First-principles data

3R-niobium disulphide (space group R3m), (0001)-plane biaxial strain: -1%
functional: rVV10
average volume per atom: 19.7 Å3/atom

HfCo2ZnGe2 (space group P-3m1)
functional: MACE-MPA-0 (machine-learned potential)
average volume per atom: 14.4 Å3/atom

TiAl3-type Pd3In (space group I4/mmm), +0.75% uniaxial strain along [110]
functional: PET-OMat-S (machine-learned potential)
average volume per atom: 16.5 Å3/atom

ZrTaC (space group P31m)
functional: optB86b-vdW
average volume per atom: 15.2 Å3/atom